* cleavage of the Si–Si bond in the Si cluster model Si(SiH3)F2-SiH3 by NH3 in water, explicit solvation by 3 further H2O, 1 mol dm⁻³ etchant, by an associative mechanism: ωB97M-V/C-PCM//B3LYP-D4 (remark: this method missed its lab check) ΔG‡ at 25 °C (maximum rise in G from the reactants or any prior on- or off-path minimum) 110.0 kJ/mol, log10 of the pseudo-first-order Eyring rate constant per bond in s⁻¹ at 25 °C and 1 mol/L etchant -6.5
* gas-phase dissociation Hf(SiH3)(OMe)3⁻ → Hf(OMe)3 + SiH3⁻: ωB97M-V//ωB97X-D3(BJ) (remark: not checked against measurements; the ion is at best metastable; a dipole-bound anion wouldn't show in this basis) fragmentation energy at 0 K 1.31 eV
* gas-phase reaction Zr(NMe2)3(OCH2CF3) → Zr(NMe2)3 + OCH2CF3: ωB97M(2)//PBE0-D3(BJ) (remark: not checked against measurements) bond strength as the dissociation enthalpy at T = 298 K 506.0 kJ/mol
* amorphous In-Ga oxide (In:Ga = 1:1), Ga atom (neighbours O at 1.82, 1.84, 1.86 and 1.89 Å; nearest metal Ga at 2.82 Å; 2.3 Å from the defect) at interstitial H (charge 0; as H on metal; nearest metals In at 1.9 Å, Ga at 2.3 Å, In at 2.5 Å, Ga at 2.9 Å and In at 3.1 Å): HSE06 on r2SCAN geometries (remark: a learned potential made the glass; the structure isn't a minimum in HSE06; this method's Ga and In couplings were 30 to 70% too small in two measured radicals; the isotropic part lacks core polarization; this form is never the stable one in HSE06) isotropic hyperfine parameter for ⁶⁹Ga -58.7 MHz, principal value of A(⁶⁹Ga) with the smallest magnitude -57.1 MHz, intermediate-magnitude principal value of the ⁶⁹Ga hyperfine tensor -58.2 MHz, ⁶⁹Ga hyperfine principal value (largest in magnitude) -60.8 MHz
* gallium antimonide (GaSb) (F-43m), Ca solute atom at an Ga lattice site, coherent TB on (111),, rotational twin, defect charge q = -1: r2SCAN net atomic charge of Ca from Bader analysis, site nearest the fault plane 1.38 e, nearest-neighbor distance of Ca on the site nearest the fault plane 2.932 angstrom, Bader charge of Ca far from the fault 1.38 e, distance between Ca and its closest neighboring atom, far from the fault 2.935 angstrom
* CH2C(O)O* + O* -> CHC(O)O* + OH* on Ir (211): harmonic transition-state theory on optB88-vdW//rev-vdW-DF2 (remark: the same calculation in rev-vdW-DF2 missed its lab check on barriers) log10 of the forward rate constant in s⁻¹ at 200 °C, per site at unit coverages -4.9, log10 of the forward rate constant in s⁻¹ at 300 °C, per site at unit coverages -1.8, log10 of the forward rate constant in s⁻¹ at 400 °C, per site at unit coverages 0.4, 300 °C reverse rate constant per site at unit coverages, log10(k/s⁻¹) 0.0
* TaN (P-6m2), free-standing 0.72 nm thick (0001) film, 5 atomic layers, both faces Ta-terminated, with 6.7 O atoms/nm² adsorbed in an ordered layer on the top face: RPBE on rescaled r2SCAN geometries (remark: a slightly lower magnetic state may exist) density of states at the Fermi energy per conductor atom 0.574 states/(eV atom)
* gallium(III) nitride (GaN), substitutional fluorine impurity at the nitrogen site neighboring a vacant gallium site, μ_tot(q = +2) = 1 μB, μ_tot(q = +1) = 2 μB: HISS (remark: the spin is unsure; may be a broken-symmetry spin state; such barriers missed their lab check, and real ones can be far lower) classical thermal barrier for hole capture from the 1D configuration-coordinate model, starting charge state +1 0.02 eV, Marcus-theory energy barrier to hole capture, initial charge +1 0.02 eV
* amorphous-phase InGaZnO4, Zn atom (bonded to 4 O at 1.93 to 2.06 Å), no defects, quench #8: r2SCAN (remark: such values missed their lab check; a learned potential made the glass; the sign means little, as η is near 1) ⁶⁷Zn NQCC (C_Q) 25.9 MHz, quadrupole asymmetry parameter η 0.92
* a free-standing (111) film of 5 cation layers cut from rhombohedral (R3) HfO2, indexed on a 5.1 × 5.1 × 5.1 Å cell, with 4 H2O taken up on each face per 44 Å² cell, faces named by its polarization as cut: one-shot HSE06 on r2SCAN+rVV10 orbitals and geometries (remark: the same calculation in r2SCAN+rVV10 missed its lab check; the film left that phase as it relaxed, and what it became depends on the search; rough, as the bare film leaves this phase) average adsorption energy E_ads per H2O molecule, referenced to the clean slab (negative if favourable) -1.000 eV
* TiO2 (rutile), (111) film clamped to the lattice of RhO2, space group C2/m, the ideal rutile cell's axes a ≤ b, single domain at 0 K and fixed strain: r2SCAN+rVV10 with PBEsol's Born charges and ε∞ (remark: this method missed its lab check; its symmetry isn't settled; undoped rutile TiO2 comes out much too soft) relative permittivity normal to the film between −1 and +1 MV/cm 332, out-of-plane polarization change ΔP_⊥ under an applied field of 1 MV/cm 29.33 μC/cm2, capacitive energy density at 1 MV/cm (E ⊥ film plane) 14.78 J/cm³
* aqueous oxidation of the Si-H bond of SiH(SiH3)2-H (a cluster model of silicon) by H2O2 with F⁻, 1 mol dm⁻³ preassociated etchant, 3 further water molecules treated explicitly, oxidation in more than one elementary step: PBE0-D3(BJ)/SMD//B3LYP-D4 (remark: this method missed its lab check) ΔG(separated reactants → reactant complex) at 25 °C 21.4 kJ/mol, Gibbs energy of activation Δ‡G for TS1 measured from the isolated reactants (formation of the Si-F bond, 25 °C) 63.4 kJ/mol, Gibbs free energy of the intermediate (adduct) relative to the separated reactants at 25 °C 54.8 kJ/mol, Gibbs free energy change from the separate reactants to transition state 2 (O–H bond formation, Si–H and O–O bond rupture, H transfer) at 25 °C 109.5 kJ/mol, free energy of the product complex with respect to the isolated reactants at 25 °C -385.3 kJ/mol
* reaction Ti(CH3CH(CH3)O)* + H* → Ti* + CH3CH(CH3)OH* on Al-terminated γ-TiAl(110): harmonic transition-state theory on RPBE//rev-vdW-DF2 (remark: the saddle is only one stage's, and another may be higher; DFT didn't follow the whole path) log10 of the forward rate constant in s⁻¹ at 200 °C, per site at unit coverages -7.6, log10 of the forward rate constant in s⁻¹ at 300 °C, per site at unit coverages -3.9, log10 of the forward rate constant in s⁻¹ at 400 °C, per site at unit coverages -1.3, 300 °C reverse rate constant per site at unit coverages, log10(k/s⁻¹) 10.6
* amorphous TiO2 with 4.1×10¹⁴ OH/cm², reaction O-H* + MoO2(acac)2 → O-MoO2(acac)* + Hacac (MoO2(acac)2 = bis(acetylacetonato)dioxomolybdenum), supercell area 1.46 nm², p_gas = 10 Pa: transition-state theory on ωB97M-V//r2SCAN+rVV10 (remark: r2SCAN+rVV10 missed its lab check on sticking probabilities; a lower path may exist; a lower, reacted state exists; one patch of a glass that a learned potential made; the saddle may be that of another motion; with estimated vibrations) log10 of the site-normalised net rate (s⁻¹) at 150 °C, parallel reactions not considered 2.6, log10 of the site-normalised net rate (s⁻¹) at 250 °C, parallel reactions not considered 3.5, log10 of the site-normalised net rate (s⁻¹) at 350 °C, parallel reactions not considered 2.4, log10 of the site-normalised net rate (s⁻¹) at 450 °C, parallel reactions not considered 1.6
* Ce-doped orthorhombic Pbcn HfO2 with 12.5% of cation sites doped, cell and ions relaxed to zero stress, single Hf28Ce4O64 SQS cell: r2SCAN min(a_pc, b_pc, c_pc) 4.983 angstrom, b_pc (a_pc ≤ b_pc ≤ c_pc) 5.255 angstrom, longest edge of the pseudocubic cell 5.725 angstrom
* wurtzite ZnO (P63mc), Cu on Zn's site next to a vacancy of Zn, charge -1, spin 1, about Cs symmetry, nucleus: Cu with 4 O at 1.82 to 1.93 Å, part of the defect and with the most spin: HSE06 (remark: not checked against measurements; rough, as it's sensitive to the k-mesh) nuclear quadrupole coupling constant e²qQ/h of ⁶³Cu 69.5 MHz, η 0.61